Calculations on a neutral Ag vacancy in L12 Cu3Ag (Pm-3m) (32-atom cell, Ag-rich) with PET-OMAD-S (machine-learned potential) yield an energy of formation of 1.22 eV. Calculations on MgZnSi2O6 (No. 15) with PBE+D3(BJ) (remark: doubtful: it includes the strain energy of another functional's geometry) yield a formation energy of -2.53 eV/atom.